| crystal | space group | theory | formation energy from the elements [eV/atom] |
|---|---|---|---|
| In3 Sc4 Se8 Tl1 | R-3m | GGA-PBEsol | -1.20 |